First-principles data

[PBE0-D3(BJ)] gas-phase reaction Co(EtCp)2 + H2 → Co(EtCp)H + EtCpH (remark: a ground state's spin is unsure): transition-state imaginary wavenumber (magnitude) = 1122 cm^-1, H···H separation in the TS geometry for the bond undergoing cleavage = 1.205 angstrom, internuclear distance of the partially broken Co-C bond in the activated complex = 2.565 angstrom, C-H distance of the forming bond at the TS = 1.388 angstrom, Co-H distance of the forming bond at the TS = 1.511 angstrom
[rev-vdW-DF2 on r²SCAN+rVV10 geometries] compacted SiO₂ glass, one H2O molecule, bottleneck geometry for a single cell: centre to nearest atom of the empty glass 1.53 Å, ring composition 10 Si and 10 O, shortest guest–glass separation H···O 1.48 Å (remark: not checked against measurements; the glass is a bond-switching model; a lower path may be missing): bottleneck energy of the easiest permeation path through the glass, relative to the permeant in vacuum = 0.90 eV, migration barrier from the lowest-energy site to the highest saddle point on the most favorable path through the glass = 1.45 eV
[r²SCAN+rVV10] a free-standing (001) film of 6 cation layers cut from polar orthorhombic (Pca21) Hf0.5Zr0.5O2, polar axis c, Hf and Zr in alternate planes, 1×2 cell, with 2 × (OH⁻ added on the positive face and H⁺ added on the negative face), doped with 1 Si for Hf per 53 Å² cell, dopants in the middle layers (remark: not checked against measurements; the doped film is only metastable; sensitive to the arrangement of H; the k-mesh can miss a band edge): ionisation energy EI on the P+ side = 7.01 eV, ionization energy of the negative polar surface = 4.94 eV, EA of the positively polarized surface = 3.83 eV, electron affinity of the negative polar surface = 1.76 eV, calculated bandgap (counting any surface states) = 3.18 eV
[DD-r²SCAN] 4H-silicon carbide, Nb_Si center, k configuration on the Si sublattice, M(q = 0) = 1 μ_B, M(q = -1) = 2 μ_B (remark: such values missed their lab check): vertical photoluminescence energy for electron capture at charge 0 = 0.22 eV, vertical excitation energy from the defect level to the CBM, initial charge state -1 = 0.93 eV, classical (Franck-Condon) emission energy for radiative hole capture at charge -1 = 2.57 eV, vertical absorption energy for exciting a valence band electron to the defect at charge 0 = 3.28 eV
[DD-r²SCAN] wurtzite zinc oxide (#186), V_O–N_O complex, global-minimum configuration found for each charge state (remark: not checked against measurements): ΔV_rel (q = +2, EF = EV) = 14.8 Å^3, defect relaxation volume in charge state +2 at EF = E_CBM = 19.8 Å^3, dE_f/dε_∥ ((001) biaxial strain, tension positive, charge state +2, EF = E_VBM) = -169 meV/%, strain sensitivity of the defect formation energy under [100] uniaxial tensile stress, signed minimum over orientations (q = +2, Fermi level at VBM) = -62 meV/%, formation energy change per unit tensile strain under [100] uniaxial stress, highest value over orientations, q = +2, EF at the valence band maximum = -14 meV/%
[harmonic transition-state theory on optB88-vdW//rev-vdW-DF2] the reaction AlH2F* → AlHF* + H* on Al-terminated RuAl(100) (remark: the same calculation in rev-vdW-DF2 missed its lab check on barriers): log10 kf(200 °C) in s⁻¹ = 2.9, log10 kf(300 °C) in s⁻¹ = 4.8, log10 kf(400 °C) in s⁻¹ = 6.1, log10 kb (s⁻¹ per site, unit coverages) at 300 °C = 8.5, log10 of the reactive sticking coefficient at 300 °C = 0.0
[r2SCAN meta-GGA] a-InGaZnO (In:Ga:Zn = 1:1:2), O atom (bonded to 1 Ga and 3 Zn; 2.91 Å from the defect) at interstitial H (charge -1; as H on metal; nearest metals Zn at 1.7 Å, In at 1.9 Å, Zn at 2.3 Å, Zn at 2.9 Å and Ga at 3.1 Å) (remark: such values missed their lab check; a learned potential made the glass; usually not the lowest form at this charge; includes a lasting rearrangement of the glass; the sign means little, as η is near 1): C_Q(¹⁷O) = -1.18 MHz, quadrupolar asymmetry parameter ηQ = 0.92
[rev-vdW-DF2 on r²SCAN+rVV10 geometries] a-Si:H with 10 at.% H (H₁₂Si₁₀₈ model), reaction Si-Si + H2O → Si-OH + H-Si of one molecule with one Si-Si bond, attack on Si bonded to 4 Si at one representative 2.35 Å bond, displacing Si bonded to 4 Si at 98°, 100° and 102° to the breaking bond (remark: barely checked against measurements; a learned potential made the glass; other bonds change too; some cells of the glass have a lower form; probably about 0.2 eV too low, to judge by coupled cluster on molecules; the highest of 3 saddles): transition-state energy relative to the gas-phase molecule and pristine glass = 1.87 eV